Compound; Case; Method; TS bond length of the Zr–Cl bond that is cleaved [Å]; Lower bound on the imaginary frequency of the transition state [1/cm]
clean TiN(100); reaction ZrCl4 → ZrCl3* + Cl* (dissociative adsorption), 1.16 nm² supercell; r2SCAN+rVV10; 3.97; 72